formula; space group; case; theory; remark; result
alpha-Al2O3; R-3c; interstitial F, charge -1, no free-carrier scattering, 1e20 defects/cm³; PBEsol (partly with r2SCAN force constants) + T-matrix and Boltzmann transport; "the same calculation in r2SCAN missed its lab check on dopants that give free carriers; the defect's scattering is probably a little low"; "average inverse relaxation time for phonon-defect scattering at 2 THz 0.59 ns⁻¹; average inverse relaxation time for phonon-defect scattering at 3 THz 3.2 ns⁻¹; average inverse relaxation time for phonon-defect scattering at 4 THz 15 ns⁻¹; average inverse relaxation time for phonon-defect scattering at 6 THz 93 ns⁻¹; average inverse relaxation time for phonon-defect scattering at 8 THz 110 ns⁻¹; average inverse relaxation time for phonon-defect scattering at 12 THz 150 ns⁻¹"
4H-silicon carbide; -; Ni_C defect, 4H polytype, quasi-cubic C site, charge q = 0, defect density 1 × 10²⁰ cm⁻³; PBEsol (partly with r2SCAN force constants) + T-matrix and Boltzmann transport; "the same calculation in r2SCAN missed its lab check; from a small supercell, whose images affect the defect strongly"; "average inverse relaxation time for phonon-defect scattering at 2 THz 3.8 ns⁻¹; average inverse relaxation time for phonon-defect scattering at 3 THz 49 ns⁻¹; average inverse relaxation time for phonon-defect scattering at 4 THz 380 ns⁻¹; average inverse relaxation time for phonon-defect scattering at 6 THz 220 ns⁻¹; average inverse relaxation time for phonon-defect scattering at 8 THz 160 ns⁻¹; average inverse relaxation time for phonon-defect scattering at 12 THz 150 ns⁻¹"
cubic BAs; F-43m; Zn on B's site, charge -1, no free-carrier scattering, 1e20 defects/cm³; r2SCAN + T-matrix and Boltzmann transport; this method missed its lab check on dopants that give free carriers; "average inverse relaxation time for phonon-defect scattering at 1.5 THz 0.31 ns⁻¹; average inverse relaxation time for phonon-defect scattering at 2 THz 1.3 ns⁻¹; average inverse relaxation time for phonon-defect scattering at 3 THz 34 ns⁻¹; average inverse relaxation time for phonon-defect scattering at 4 THz 110 ns⁻¹; average inverse relaxation time for phonon-defect scattering at 6 THz 60 ns⁻¹; average inverse relaxation time for phonon-defect scattering at 8 THz 36 ns⁻¹"
diamond-cubic germanium; Fd3̄m; Hf_Ge defect, 1×10²⁰ cm⁻³ neutral defects, hafnium relaxed off-site into a vacancy–interstitial-like configuration; HSE06 (partly with r2SCAN force constants) + T-matrix and Boltzmann transport; "the same calculation in r2SCAN missed its lab check; rough, as its electronic state depends on the k-points"; "average inverse relaxation time for phonon-defect scattering at 0.5 THz 0.85 ns⁻¹; average inverse relaxation time for phonon-defect scattering at 1 THz 88 ns⁻¹; average inverse relaxation time for phonon-defect scattering at 1.5 THz 100 ns⁻¹; average inverse relaxation time for phonon-defect scattering at 2 THz 98 ns⁻¹; average inverse relaxation time for phonon-defect scattering at 3 THz 150 ns⁻¹; average inverse relaxation time for phonon-defect scattering at 4 THz 170 ns⁻¹"
zinc-blende aluminium phosphide; F4̄3m; W_Al defect, defect density 1e20 cm-3, +1 charge state, 2 unpaired spins, electron-phonon scattering not included; HSE06 (partly with r2SCAN force constants) + T-matrix and Boltzmann transport; "the same calculation in r2SCAN missed its lab check on dopants that give free carriers; the defect's scattering is probably a little low; leaves out scattering by the defect's spin or reorientation"; "average inverse relaxation time for phonon-defect scattering at 1 THz 1.6 ns⁻¹; average inverse relaxation time for phonon-defect scattering at 1.5 THz 16 ns⁻¹; average inverse relaxation time for phonon-defect scattering at 2 THz 200 ns⁻¹; average inverse relaxation time for phonon-defect scattering at 3 THz 130 ns⁻¹; average inverse relaxation time for phonon-defect scattering at 4 THz 84 ns⁻¹; average inverse relaxation time for phonon-defect scattering at 6 THz 79 ns⁻¹"
zinc-blende GeSi; -; Si vacancy, modeled as ordered, q = +2 defects at 1E20/cm³, no phonon scattering by electrons or holes; r2SCAN + T-matrix and Boltzmann transport; "this method missed its lab check on dopants that give free carriers; the change in the bonds probably reaches beyond the atoms calculated; the real, disordered material conducts heat much less well; a lower structure may have been missed; this charge state may not be the stable one; rough, as an atom is too loosely held to be harmonic; sensitive to a small gap between the defect's levels"; "average inverse relaxation time for phonon-defect scattering at 0.5 THz 0.28 ns⁻¹; average inverse relaxation time for phonon-defect scattering at 1 THz 8.5 ns⁻¹; average inverse relaxation time for phonon-defect scattering at 1.5 THz 430 ns⁻¹; average inverse relaxation time for phonon-defect scattering at 2 THz 140 ns⁻¹; average inverse relaxation time for phonon-defect scattering at 3 THz 150 ns⁻¹; average inverse relaxation time for phonon-defect scattering at 4 THz 130 ns⁻¹"
zinc-blende gallium(III) arsenide; F4̄3m; Y_Ga defect, with 1 × 10²⁰ cm⁻³ of charge-neutral defects; PBEsol (partly with r2SCAN force constants) + T-matrix and Boltzmann transport; "the same calculation in r2SCAN missed its lab check; from a small supercell, whose images affect the defect strongly"; "average inverse relaxation time for phonon-defect scattering at 0.5 THz 0.26 ns⁻¹; average inverse relaxation time for phonon-defect scattering at 1 THz 12 ns⁻¹; average inverse relaxation time for phonon-defect scattering at 1.5 THz 100 ns⁻¹; average inverse relaxation time for phonon-defect scattering at 2 THz 88 ns⁻¹; average inverse relaxation time for phonon-defect scattering at 3 THz 48 ns⁻¹; average inverse relaxation time for phonon-defect scattering at 4 THz 5.4 ns⁻¹"
wurtzite aluminum nitride; -; Bᵢ defect, defect charge +1, concentration 1e20 cm⁻³, carrier-phonon scattering not included; r2SCAN + T-matrix and Boltzmann transport; "this method missed its lab check on dopants that give free carriers; the defect's scattering is probably a little low"; "average inverse relaxation time for phonon-defect scattering at 2 THz 0.58 ns⁻¹; average inverse relaxation time for phonon-defect scattering at 3 THz 3.9 ns⁻¹; average inverse relaxation time for phonon-defect scattering at 4 THz 22 ns⁻¹; average inverse relaxation time for phonon-defect scattering at 6 THz 240 ns⁻¹; average inverse relaxation time for phonon-defect scattering at 8 THz 130 ns⁻¹; average inverse relaxation time for phonon-defect scattering at 12 THz 130 ns⁻¹"
wurtzite beryllia; P6₃mc; Liᵢ defect, defect charge +1, concentration 1e20 cm⁻³, carrier-phonon scattering not included; HSE06 (partly with r2SCAN force constants) + T-matrix and Boltzmann transport; "the same calculation in r2SCAN missed its lab check on dopants that give free carriers; the defect's scattering is probably a little low"; "average inverse relaxation time for phonon-defect scattering at 3 THz 0.10 ns⁻¹; average inverse relaxation time for phonon-defect scattering at 4 THz 0.36 ns⁻¹; average inverse relaxation time for phonon-defect scattering at 6 THz 2.0 ns⁻¹; average inverse relaxation time for phonon-defect scattering at 8 THz 7.0 ns⁻¹; average inverse relaxation time for phonon-defect scattering at 12 THz 64 ns⁻¹; average inverse relaxation time for phonon-defect scattering at 16 THz 96 ns⁻¹"
zinc-blende aluminum antimonide; -; As_Al defect, with 1 × 10²⁰ cm⁻³ of charge-neutral defects; PBEsol (partly with r2SCAN force constants) + T-matrix and Boltzmann transport; "the same calculation in r2SCAN missed its lab check; from a small supercell, whose images affect the defect strongly"; "average inverse relaxation time for phonon-defect scattering at 0.5 THz 0.39 ns⁻¹; average inverse relaxation time for phonon-defect scattering at 1 THz 15 ns⁻¹; average inverse relaxation time for phonon-defect scattering at 1.5 THz 120 ns⁻¹; average inverse relaxation time for phonon-defect scattering at 2 THz 46 ns⁻¹; average inverse relaxation time for phonon-defect scattering at 3 THz 16 ns⁻¹"
indium gallium zinc oxide; R3m; Zr_Zn defect, modeled as ordered, q = +2 defects at 1E20/cm³, no phonon scattering by electrons or holes; PBEsol (partly with r2SCAN force constants) + T-matrix and Boltzmann transport; "the same calculation in r2SCAN missed its lab check on dopants that give free carriers; the defect's scattering is probably a little low; the real, disordered material conducts heat much less well"; "average inverse relaxation time for phonon-defect scattering at 0.5 THz 0.018 ns⁻¹; average inverse relaxation time for phonon-defect scattering at 1 THz 0.26 ns⁻¹; average inverse relaxation time for phonon-defect scattering at 1.5 THz 1.6 ns⁻¹; average inverse relaxation time for phonon-defect scattering at 2 THz 9.4 ns⁻¹; average inverse relaxation time for phonon-defect scattering at 3 THz 34 ns⁻¹; average inverse relaxation time for phonon-defect scattering at 4 THz 31 ns⁻¹"
cubic boron nitride; -; Cr_B defect, defect density 1e20 cm-3, +1 charge state, 2 unpaired spins, electron-phonon scattering not included; HSE06 (partly with r2SCAN force constants) + T-matrix and Boltzmann transport; "the same calculation in r2SCAN missed its lab check on dopants that give free carriers; the defect's scattering is probably a little low; leaves out scattering by the defect's spin or reorientation; from a small supercell, whose images affect the defect strongly"; "average inverse relaxation time for phonon-defect scattering at 3 THz 0.61 ns⁻¹; average inverse relaxation time for phonon-defect scattering at 4 THz 2.9 ns⁻¹; average inverse relaxation time for phonon-defect scattering at 6 THz 100 ns⁻¹; average inverse relaxation time for phonon-defect scattering at 8 THz 340 ns⁻¹; average inverse relaxation time for phonon-defect scattering at 12 THz 77 ns⁻¹; average inverse relaxation time for phonon-defect scattering at 16 THz 100 ns⁻¹"
MgO; Fm-3m; Ni on Mg's site, charge +2, no free-carrier scattering, 1e20 defects/cm³; PBEsol (partly with r2SCAN force constants) + T-matrix and Boltzmann transport; "the same calculation in r2SCAN missed its lab check on dopants that give free carriers; the defect's scattering is probably a little low"; "average inverse relaxation time for phonon-defect scattering at 2 THz 0.29 ns⁻¹; average inverse relaxation time for phonon-defect scattering at 3 THz 1.7 ns⁻¹; average inverse relaxation time for phonon-defect scattering at 4 THz 8.3 ns⁻¹; average inverse relaxation time for phonon-defect scattering at 6 THz 92 ns⁻¹; average inverse relaxation time for phonon-defect scattering at 8 THz 94 ns⁻¹; average inverse relaxation time for phonon-defect scattering at 12 THz 150 ns⁻¹"
monoclinic zirconium dioxide; -; O vacancy, oxygen site of coordination number 4, charge state +2, defects at 1E20/cm3, phonon scattering by carriers ignored; PBEsol (partly with r2SCAN force constants) + T-matrix and Boltzmann transport; "the same calculation in r2SCAN missed its lab check on dopants that give free carriers; the defect's scattering is probably a little low; the host's anharmonic force constants fit less well than usual; a lower structure may have been missed; this charge state may not be the stable one"; "average inverse relaxation time for phonon-defect scattering at 1.5 THz 2.7 ns⁻¹; average inverse relaxation time for phonon-defect scattering at 2 THz 9.0 ns⁻¹; average inverse relaxation time for phonon-defect scattering at 3 THz 99 ns⁻¹; average inverse relaxation time for phonon-defect scattering at 4 THz 120 ns⁻¹; average inverse relaxation time for phonon-defect scattering at 6 THz 140 ns⁻¹; average inverse relaxation time for phonon-defect scattering at 8 THz 130 ns⁻¹"
wurtzite gallium(III) nitride; -; Mo_Ga defect, defect charge +3, concentration 1e20 cm⁻³, carrier-phonon scattering not included; HSE06 (partly with r2SCAN force constants) + T-matrix and Boltzmann transport; "the same calculation in r2SCAN missed its lab check on dopants that give free carriers; the defect's scattering is probably a little low; from a small supercell, whose images affect the defect strongly"; "average inverse relaxation time for phonon-defect scattering at 1 THz 0.071 ns⁻¹; average inverse relaxation time for phonon-defect scattering at 1.5 THz 0.38 ns⁻¹; average inverse relaxation time for phonon-defect scattering at 2 THz 1.3 ns⁻¹; average inverse relaxation time for phonon-defect scattering at 3 THz 8.2 ns⁻¹; average inverse relaxation time for phonon-defect scattering at 4 THz 42 ns⁻¹; average inverse relaxation time for phonon-defect scattering at 6 THz 91 ns⁻¹"
cubic indium(III) phosphide; F4̄3m; Se_P defect, defect charge +1, concentration 1e20 cm⁻³, carrier-phonon scattering not included; HSE06 (partly with r2SCAN force constants) + T-matrix and Boltzmann transport; "the same calculation in r2SCAN missed its lab check on dopants that give free carriers; the defect's scattering is probably a little low"; "average inverse relaxation time for phonon-defect scattering at 0.5 THz 0.013 ns⁻¹; average inverse relaxation time for phonon-defect scattering at 1 THz 0.38 ns⁻¹; average inverse relaxation time for phonon-defect scattering at 1.5 THz 8.4 ns⁻¹; average inverse relaxation time for phonon-defect scattering at 2 THz 27 ns⁻¹; average inverse relaxation time for phonon-defect scattering at 3 THz 7.0 ns⁻¹"
C; Fd-3m; vacancy on C's site, charge +2, no free-carrier scattering, 1e20 defects/cm³; r2SCAN + T-matrix and Boltzmann transport; "this method missed its lab check on dopants that give free carriers; a lower structure may have been missed; this charge state may not be the stable one"; "average inverse relaxation time for phonon-defect scattering at 4 THz 0.63 ns⁻¹; average inverse relaxation time for phonon-defect scattering at 6 THz 3.5 ns⁻¹; average inverse relaxation time for phonon-defect scattering at 8 THz 12 ns⁻¹; average inverse relaxation time for phonon-defect scattering at 12 THz 100 ns⁻¹; average inverse relaxation time for phonon-defect scattering at 16 THz 230 ns⁻¹; average inverse relaxation time for phonon-defect scattering at 24 THz 140 ns⁻¹"
zinc-blende aluminum arsenide; -; Mgᵢ defect, defect charge +2, concentration 1e20 cm⁻³, carrier-phonon scattering not included; HSE06 (partly with r2SCAN force constants) + T-matrix and Boltzmann transport; "the same calculation in r2SCAN missed its lab check on dopants that give free carriers; the defect's scattering is probably a little low"; "average inverse relaxation time for phonon-defect scattering at 0.5 THz 0.0064 ns⁻¹; average inverse relaxation time for phonon-defect scattering at 1 THz 0.14 ns⁻¹; average inverse relaxation time for phonon-defect scattering at 1.5 THz 0.96 ns⁻¹; average inverse relaxation time for phonon-defect scattering at 2 THz 4.8 ns⁻¹; average inverse relaxation time for phonon-defect scattering at 3 THz 55 ns⁻¹; average inverse relaxation time for phonon-defect scattering at 4 THz 94 ns⁻¹"
silicon-I; -; Znᵢ defect, net charge +1, 1 unpaired e⁻, 1E20 defects/cc, free-carrier scattering omitted; HSE06 (partly with r2SCAN force constants) + T-matrix and Boltzmann transport; "the same calculation in r2SCAN missed its lab check on dopants that give free carriers; leaves out scattering by the defect's spin or reorientation"; "average inverse relaxation time for phonon-defect scattering at 1 THz 0.21 ns⁻¹; average inverse relaxation time for phonon-defect scattering at 1.5 THz 1.7 ns⁻¹; average inverse relaxation time for phonon-defect scattering at 2 THz 14 ns⁻¹; average inverse relaxation time for phonon-defect scattering at 3 THz 210 ns⁻¹; average inverse relaxation time for phonon-defect scattering at 4 THz 94 ns⁻¹; average inverse relaxation time for phonon-defect scattering at 6 THz 120 ns⁻¹"
monoclinic HfO2; P21/c; Sn on Hf's site, neutral, 1e20 defects/cm³; PBEsol (partly with r2SCAN force constants) + T-matrix and Boltzmann transport; "the same calculation in r2SCAN missed its lab check; the host's anharmonic force constants fit less well than usual"; "average inverse relaxation time for phonon-defect scattering at 1.5 THz 1.0 ns⁻¹; average inverse relaxation time for phonon-defect scattering at 2 THz 3.4 ns⁻¹; average inverse relaxation time for phonon-defect scattering at 3 THz 11 ns⁻¹; average inverse relaxation time for phonon-defect scattering at 4 THz 19 ns⁻¹; average inverse relaxation time for phonon-defect scattering at 6 THz 20 ns⁻¹; average inverse relaxation time for phonon-defect scattering at 8 THz 30 ns⁻¹"
zinc-blende gallium(III) phosphide; F4̄3m; Co_Ga defect, defect density 1e20 cm-3, -1 charge state, 3 unpaired spins, electron-phonon scattering not included; r2SCAN + T-matrix and Boltzmann transport; "this method missed its lab check on dopants that give free carriers; the defect's scattering is probably a little low; leaves out scattering by the defect's spin or reorientation; the change in the bonds probably reaches beyond the atoms calculated"; "average inverse relaxation time for phonon-defect scattering at 0.5 THz 0.0027 ns⁻¹; average inverse relaxation time for phonon-defect scattering at 1 THz 0.046 ns⁻¹; average inverse relaxation time for phonon-defect scattering at 1.5 THz 0.25 ns⁻¹; average inverse relaxation time for phonon-defect scattering at 2 THz 0.94 ns⁻¹; average inverse relaxation time for phonon-defect scattering at 3 THz 12 ns⁻¹"
beta-Si3N4; P63/m; vacancy on N's site, 2c (on the threefold axis) N site, charge +1, no free-carrier scattering, 1e20 defects/cm³; PBEsol (partly with r2SCAN force constants) + T-matrix and Boltzmann transport; "the same calculation in r2SCAN missed its lab check on dopants that give free carriers; the defect's scattering is probably a little low; this method makes the pure crystal's conductivity far too high; a lower structure may have been missed; this charge state may not be the stable one"; "average inverse relaxation time for phonon-defect scattering at 2 THz 1.0 ns⁻¹; average inverse relaxation time for phonon-defect scattering at 3 THz 7.6 ns⁻¹; average inverse relaxation time for phonon-defect scattering at 4 THz 86 ns⁻¹; average inverse relaxation time for phonon-defect scattering at 6 THz 140 ns⁻¹; average inverse relaxation time for phonon-defect scattering at 8 THz 110 ns⁻¹; average inverse relaxation time for phonon-defect scattering at 12 THz 110 ns⁻¹"
ZB indium(III) arsenide; -; F_As defect, 1×10²⁰ cm⁻³ neutral defects, fluorine relaxed off-site into a vacancy–interstitial-like configuration; PBEsol (partly with r2SCAN force constants) + T-matrix and Boltzmann transport; "the same calculation in r2SCAN missed its lab check; the host's gap nearly or wholly closes in this functional; rough, as an atom is too loosely held to be harmonic"; "average inverse relaxation time for phonon-defect scattering at 0.5 THz 1.2 ns⁻¹; average inverse relaxation time for phonon-defect scattering at 1 THz 69 ns⁻¹; average inverse relaxation time for phonon-defect scattering at 1.5 THz 63 ns⁻¹; average inverse relaxation time for phonon-defect scattering at 2 THz 63 ns⁻¹"
wurtzite zinc(II) oxide; P6₃mc; Sb_Zn defect, defect charge +3, concentration 1e20 cm⁻³, carrier-phonon scattering not included; HSE06 (partly with r2SCAN force constants) + T-matrix and Boltzmann transport; "the same calculation in r2SCAN missed its lab check on dopants that give free carriers; the defect's scattering is probably a little low; the change in the bonds probably reaches beyond the atoms calculated"; "average inverse relaxation time for phonon-defect scattering at 1.5 THz 13 ns⁻¹; average inverse relaxation time for phonon-defect scattering at 2 THz 69 ns⁻¹; average inverse relaxation time for phonon-defect scattering at 3 THz 120 ns⁻¹; average inverse relaxation time for phonon-defect scattering at 4 THz 110 ns⁻¹"
zinc-blende boron phosphide; F4̄3m; F_P defect, q = +1, spin 1/2, with off-center relaxation of F, defects at 1×10²⁶ m⁻³, phonon-electron scattering omitted; HSE06 (partly with r2SCAN force constants) + T-matrix and Boltzmann transport; "the same calculation in r2SCAN missed its lab check on dopants that give free carriers; leaves out scattering by the defect's spin or reorientation; from a small supercell, whose images affect the defect strongly"; "average inverse relaxation time for phonon-defect scattering at 1.5 THz 0.38 ns⁻¹; average inverse relaxation time for phonon-defect scattering at 2 THz 1.4 ns⁻¹; average inverse relaxation time for phonon-defect scattering at 3 THz 12 ns⁻¹; average inverse relaxation time for phonon-defect scattering at 4 THz 320 ns⁻¹; average inverse relaxation time for phonon-defect scattering at 6 THz 110 ns⁻¹; average inverse relaxation time for phonon-defect scattering at 8 THz 150 ns⁻¹"
bixbyite indium(III) oxide; -; Zr_In defect, In(C2) site, q = +1, without phonon-carrier scattering, n_def = 1e20 cm⁻³; r2SCAN + T-matrix and Boltzmann transport; "this method missed its lab check on dopants that give free carriers; the defect's scattering is probably a little low"; "average inverse relaxation time for phonon-defect scattering at 0.5 THz 0.0033 ns⁻¹; average inverse relaxation time for phonon-defect scattering at 1 THz 0.059 ns⁻¹; average inverse relaxation time for phonon-defect scattering at 1.5 THz 0.33 ns⁻¹; average inverse relaxation time for phonon-defect scattering at 2 THz 1.2 ns⁻¹; average inverse relaxation time for phonon-defect scattering at 3 THz 9.9 ns⁻¹; average inverse relaxation time for phonon-defect scattering at 4 THz 15 ns⁻¹"
rutile stannic oxide; P4₂/mnm; In_Sn defect, defect charge -1, concentration 1e20 cm⁻³, carrier-phonon scattering not included; r2SCAN + T-matrix and Boltzmann transport; "this method missed its lab check on dopants that give free carriers; the defect's scattering is probably a little low"; "average inverse relaxation time for phonon-defect scattering at 1.5 THz 0.10 ns⁻¹; average inverse relaxation time for phonon-defect scattering at 2 THz 0.38 ns⁻¹; average inverse relaxation time for phonon-defect scattering at 3 THz 11 ns⁻¹; average inverse relaxation time for phonon-defect scattering at 4 THz 15 ns⁻¹; average inverse relaxation time for phonon-defect scattering at 6 THz 22 ns⁻¹; average inverse relaxation time for phonon-defect scattering at 8 THz 40 ns⁻¹"